Simulation summary

Crystal  Case  Theory  Bond length between Co and the ligand O atom [Å]  Shortest Co–Ow bond distance [Å]  max. cobalt–water bond length r(Co–Ow) [Å]
[Co(H3SiO4)(H2O)5]2+ in water  octahedral, singlet, ligand bound by 1 O, protonated at O ×3; ligand, in any protonation state: silicate  B3LYP-D4/C-PCM with no outer waters  1.858  1.921  1.954